| formula | case | theory | remark | result |
|---|---|---|---|---|
| AlClI3* on Al/Rh-terminated RhAl(110) | - | optB88-vdW//rev-vdW-DF2 | the same calculation in rev-vdW-DF2 missed its lab check; some starts fell apart, so it may be short-lived | formation energy referenced to solid Al and gas-phase HCl, HI and H2 -6.89 eV |
| oxygen vacancy near the a-Al2O3/a-InGaZnO4 interface | 5.1 Å into the amorphous InGaZnO4 from interface 2, at a site bonded to 2 In + 2 Zn, Fermi level at the VBM of amorphous InGaZnO4, against O2 molecules | HISS | one site in one model; not converged with the cell's size; not checked against measurements | ΔHf (q = +1) 0.99 eV; ΔHf (q = 0) 3.58 eV |
| Al(CH3)2ClF adsorbed on the (110) facet of Al3Ta with Al as the terminating layer | - | RPBE//rev-vdW-DF2 | the same calculation in rev-vdW-DF2 missed its lab check | formation energy referenced to solid Al and gas-phase CH4, HCl, HF and H2 -2.31 eV |
| interstitial H near the interface of Si4O5N2 on Si(001) | 5.5 Å into the Si from interface 1, bonded to 2 Si at charge +1, bonded to 1 Si at charge -1, Fermi level at the VBM of Si, against H2 molecules | HSE06 | one site in one model; its depth differs with its charge; not checked against measurements | ΔHf (q = -1) 2.37 eV |
| interstitial H near the interface of pseudomorphic Si0.5Ge0.5 on Si(001) | 1.4 Å into the Si from interface 1, bonded to 2 Si at charge +1, bonded to 1 Si at charge -1, Fermi level at the VBM of Si0.5Ge0.5, against H2 molecules | r²SCAN | one site in one model; not checked against measurements | ΔHf (q = +1) 1.53 eV; ΔHf (q = 0) 1.71 eV; ΔHf (q = -1) 1.56 eV |
| Co(0001) with adsorbed SiCl(CH3)2 | - | RPBE//rev-vdW-DF2 | the same calculation in rev-vdW-DF2 missed its lab check; some starts fell apart, so it may be short-lived | formation energy w.r.t. CH4(g) + SiH4(g) + HCl(g) + H2(g) -0.27 eV |
| Mo(110) with adsorbed CCHCHCHCHCC | - | r2SCAN+rVV10//rev-vdW-DF2 | the same calculation in rev-vdW-DF2 missed its lab check | reaction energy of formation from gaseous CH4 and gaseous H2 6.03 eV |
| RhH(PF3)3* on the Si-terminated RhSi(011) surface (MnP structure type, axes b < a < c) | - | r2SCAN+rVV10//rev-vdW-DF2 | the same calculation in rev-vdW-DF2 missed its lab check | formation energy referenced to solid Rh and gas-phase HF, PH3 and H2 -8.90 eV |